Task: estimate the HSE06 hybrid DFT result for an Au_Pd center in SrPd4In [F-43m] (1-in-16 replacement).
Answer: energy of substitution -0.1 eV

Q: What does DFT-LDA give for a Se_N center (5-fold site) in hexagonal Mg3BN3 (1-in-24 replacement) (remark: doubtful: it includes the strain energy of another functional's geometry)?
A: The energy of substitution is 2.1 eV.

Task: estimate the r2SCAN meta-GGA result for an In_Mg center in CaMgCu [Pbcm] (1-in-8 replacement).
Answer: energy of substitution -0.7 eV

Task: estimate the DFT (PBEsol) result for an In_Zn center in BaLaAu2Zn2 [P-3m1] (1-in-8 replacement).
Answer: energy of substitution -0.1 eV

Q: What does DFT (PBEsol) give for a Cu_Si center in SrRhGeSi2 [I4mm] (1-in-10 replacement)?
A: The energy of substitution is 1.2 eV.

Q: What does r2SCAN meta-GGA give for a Mn_Fe center (4-fold site) in Fe3B2 [P4/mbm] (1-in-24 replacement)?
A: The energy of substitution is 0.0 eV.

Task: estimate the r2SCAN meta-GGA result for a Te_P center in Al2PBi [I-42d] (1-in-8 replacement).
Answer: energy of substitution 1.4 eV

Task: estimate the optB88-vdW result for Re substituting for Nb (5-fold site) in γ-Nb4N3 [I4/mmm] (1 in 20) (remark: doubtful: it includes the strain energy of another functional's geometry).
Answer: energy of substitution 2.7 eV